Task: estimate the r2SCAN result for a (1 1 1)-oriented CaTcSiO5 surface (C2/c).
Answer: surface energy per unit area 1.42 J/m²

Q: What does r2SCAN give for a (1 1 0)-oriented AlPO4 surface (I-4)?
A: The surface energy per unit area is 0.31 J/m².

Q: What does r2SCAN give for a (3 3 1)-oriented MgHfIrAl surface (F-43m) (remark: may be polar)?
A: The surface energy per unit area is 1.84 J/m².

Task: estimate the r2SCAN result for a (0001)-oriented YScO2 surface (R-3m).
Answer: surface energy per unit area 1.33 J/m²

Task: estimate the r2SCAN result for a (1 0 0)-oriented Zr3VPd4Pb4 surface (P-43m).
Answer: surface energy per unit area 1.33 J/m²

Task: estimate the r2SCAN+rVV10 result for the (021) surface of CdBr2Cl3 (P1) (remark: perhaps lowered by a distortion).
Answer: surface energy per unit area 0.24 J/m²

Q: What does r2SCAN give for the (109) surface of Nb4V3Mn11 (P4/mmm)?
A: The surface energy per unit area is 2.02 J/m².

Q: What does r2SCAN give for the (20-21) surface of WMoRe4C4 (P-6m2)?
A: The surface energy per unit area is 3.69 J/m².

Q: What does r2SCAN+rVV10 give for a (0001)-oriented Cs2SrCdI6 surface (R3)?
A: The surface energy per unit area is 0.15 J/m².

Task: estimate the r2SCAN result for a (10-14)-oriented Ti6CrFe5N2 surface (R-3m).
Answer: surface energy per unit area 2.55 J/m²

Task: estimate the r2SCAN result for a (1 1 1)-oriented TiMo2Si surface (P42/mmc).
Answer: surface energy per unit area 2.72 J/m²

Q: What does r2SCAN give for a (1 2 2)-oriented Mn6IrAl surface (Amm2)?
A: The surface energy per unit area is 1.78 J/m².